DFT results

Calculations on the (0001) surface of hcp Ag in P63/mmc (11.8 Å film) with vdW-DF-C09 yield a density of states within about 0.2 eV of the Fermi level of 0.280 states/eV per atom.
Calculations on a (100) film of NaZnSb (about 11 Å thick) with WC yield a density of states within about 0.2 eV of the Fermi level of 0.077 states/eV per atom.
With rev-vdW-DF2, we obtain for a sheet of GeGa2Te4 in R3m (1 layer) (remark: doubtful: the k-mesh, or the interpolation on it, may be too coarse) a density of states within about 0.2 eV of the Fermi level of 0.226 states/eV per atom.
Calculations on hcp Ru with DFT (PBE) yield a density of states within about 0.2 eV of the Fermi level of 0.796 states/eV per atom and a mean Fermi velocity of 6.571 10⁵ m/s.